formula & space group & case & method & remark & result \\
\hline
YLuO$_{3}$ & R3c & +1.5% [11$\bar{2}$0] uniaxial strain & PBE & doubtful & hole effective mass (harmonic mean over directions) 1.832 m_e \\
Sb2STe2 & - & sheet, +1.2% biaxial strain in its plane & r²SCAN & doubtful & hole effective mass (harmonic mean over directions) 3.732 m_e \\
silicon dioxide (SiO$_{2}$) & Fddd & +1.2% [001] uniaxial strain & PBEsol & - & hole effective mass (harmonic mean over directions) 2.342 m_e; total energy per atom referenced to zero strain 0.527 meV/atom; stress along the uniaxial loading direction (positive for tension) 1.114 GPa \\
arsenic(III) iodide (AsI$_{3}$) & R$\bar{3}$ & -1.6% [1$\bar{1}$00] uniaxial strain & rev-vdW-DF2 & doubtful & hole effective mass (harmonic mean over directions) 0.800 m_e \\